DFT results

According to r2SCAN, a Ga atom (bonded to 5 O; 3.23 Å from the defect) at an O vacancy (charge +2; the missing O was bonded to 3 Ga; nearest metals Ga at 2.1 Å, Ga at 2.1 Å, Ga at 2.2 Å, Ga at 3.1 Å and Ga at 3.1 Å) in amorphous Ga2O3 (remark: such values missed their lab check; a learned potential made the glass) has a ⁷¹Ga quadrupole coupling constant (C_Q) of 14.9 MHz and an asymmetry ηQ of the quadrupole coupling tensor of 0.20.
At the LAK on r²SCAN geometries level, a Ga atom (bonded to 4 O at 1.85 to 1.88 Å) (the higher in coupling of 2 such) in a-In-Ga-O (cation ratio In:Ga = 1:5) (quenched, defect-free, sample ID 5) (remark: such values missed their lab check; a learned potential made the glass) shows a ⁷¹Ga quadrupole coupling constant (C_Q) of 12.6 MHz.